Computed values

## Lu3Ru2Ge3 in Cmcm, r2SCAN structure, axes a < b < c
HSE06 results
(ρ₀λ)_a, constant mean free path: 20.3 ×10⁻¹⁶ Ω m²
b-axis ρ₀λ figure of merit in the constant-mean-free-path approximation: 42.7 ×10⁻¹⁶ Ω m²
c-axis ρ₀λ figure of merit in the constant-mean-free-path approximation: 68.5 ×10⁻¹⁶ Ω m²
ρλ product (constant mean free path, from the direction-averaged conductivity): 34.3 ×10⁻¹⁶ Ω m²

## Nb2Te3 in C2/m, relaxed using the r2SCAN functional, b the shortest axis and a the longest
LAK results
remark: without dispersion, so weakly bound layers or chains may lie too far apart
ρλ product (constant mean free path, from the direction-averaged conductivity): 52.8 ×10⁻¹⁶ Ω m²